First-principles data

When NiV2O6 (P4_2/mnm) is calculated with r2SCAN+U+rVV10, the net magnetization is 0.0 Bohr magnetons per atom. When Ag3CdF6 (P2_1/c) is calculated with r2SCAN+rVV10, the net magnetization is 0.0 Bohr magnetons per atom. We ran r²SCAN on BaSm2Mo4O16 (C2/c) (remark: 4f moments left out) and found that its net magnetization is 0.0 Bohr magnetons per atom. We ran r²SCAN on InTaO4 (C2/m) and found that its net magnetization is 0.0 Bohr magnetons per atom. When VRuP2 (Pmc2_1) is calculated with r²SCAN, the net magnetization is 0.0 Bohr magnetons per atom. When Sc3GaO6 (Ia-3) is calculated with r2SCAN+rVV10, the net magnetization is 0.0 Bohr magnetons per atom. When Ce2Co12P7 (P-6) is calculated with r²SCAN, the net magnetization is 0.3 Bohr magnetons per atom. When Hg7Cd8TaTe8Se8 (P1) is calculated with r2SCAN+rVV10 (remark: the magnetic order is undecided), the net magnetization is 0.0 Bohr magnetons per atom.